Bi2LuNaO6 in No. 146 | SevenNet-0 (machine-learned potential) | modulus of rigidity (Hill average) 36.16 GPa | VRH Young's modulus 94.64 GPa | elastic constant C11 150.7 GPa | elastic constant C12 72.74 GPa | elastic constant C13 55.12 GPa | elastic constant C33 98.90 GPa
AlAu2GaO4 in No. 187 | PET-OMAD-S+D3(BJ) (machine-learned potential) | modulus of rigidity (Hill average) 72.02 GPa | VRH Young's modulus 191.3 GPa | elastic constant C11 290.4 GPa | elastic constant C12 101.2 GPa | elastic constant C13 110.7 GPa | elastic constant C33 488.1 GPa
Ag2InGaSeTe3 in P1 | PET-OMAD-S (machine-learned potential) | modulus of rigidity (Hill average) 15.06 GPa | VRH Young's modulus 40.70 GPa | highest phonon frequency at q = 0 for the cell used in the calculation 215.2 cm-1 | ΔH_mix relative to Ag2In2SeTe3 (C2) and Ag2Ga2SeTe3 (C2) 1.129 meV/atom | ν_VRH 0.351 | aggregate compressional wave velocity VP 3.321 km s⁻¹
PtSiTi in No. 189 | PET-MAD-S 1.6 (machine-learned potential) | modulus of rigidity (Hill average) 75.07 GPa | VRH Young's modulus 198.2 GPa | relative energy vs. the F-43m polymorph 24.73 meV/atom | ν_VRH 0.320 | aggregate compressional wave velocity VP 5.302 km s⁻¹ | transverse acoustic velocity vT in polycrystalline form 2.728 km s⁻¹
As3In5P2 in No. 8 | GFN1-xTB (tight binding) | modulus of rigidity (Hill average) 17.84 GPa | VRH Young's modulus 48.57 GPa | ν_VRH 0.361 | Vickers hardness (empirical model) 2.694 GPa | aggregate compressional wave velocity VP 3.970 km s⁻¹ | transverse acoustic velocity vT in polycrystalline form 1.849 km s⁻¹
Ag2Ti in No. 191 | EAM (force field) | modulus of rigidity (Hill average) 31.45 GPa | VRH Young's modulus 86.54 GPa | elastic constant C11 174.0 GPa | elastic constant C12 101.0 GPa | elastic constant C13 66.48 GPa | elastic constant C33 230.5 GPa
Hg5Se3Te2 in No. 160 | Stillinger-Weber (force field) | modulus of rigidity (Hill average) 16.32 GPa | VRH Young's modulus 43.88 GPa | elastic constant C11 70.22 GPa | elastic constant C12 36.24 GPa | elastic constant C13 33.96 GPa | elastic constant C33 74.36 GPa
BaRh2Sn2 in No. 139 | SevenNet-l3i5 (machine-learned potential) | modulus of rigidity (Hill average) 12.65 GPa | VRH Young's modulus 35.18 GPa | elastic constant C11 88.27 GPa | elastic constant C12 35.82 GPa | elastic constant C13 47.64 GPa | elastic constant C33 54.72 GPa
AgAlCCl4O in No. 2 | HSE06+D3(BJ) | modulus of rigidity (Hill average) 4.72 GPa | VRH Young's modulus 12.21 GPa | highest phonon frequency at q = 0 for the cell used in the calculation 2271 cm-1 | ν_VRH 0.294
SnSr4Te5 in No. 166 | MACE-MPA-0 (machine-learned potential) | modulus of rigidity (Hill average) 21.37 GPa | VRH Young's modulus 53.39 GPa | elastic constant C11 63.53 GPa | elastic constant C12 19.00 GPa | elastic constant C13 25.39 GPa | elastic constant C33 53.31 GPa
SrCaO4 in C2 | LDA | modulus of rigidity (Hill average) 42.45 GPa | VRH Young's modulus 111.3 GPa | ν_VRH 0.311 | aggregate compressional wave velocity VP 6.197 km s⁻¹ | transverse acoustic velocity vT in polycrystalline form 3.243 km s⁻¹
CdHg2S4Zn in No. 160 | PBEsol | modulus of rigidity (Hill average) 18.64 GPa | VRH Young's modulus 50.94 GPa | elastic constant C11 90.27 GPa | elastic constant C12 48.23 GPa | elastic constant C13 46.70 GPa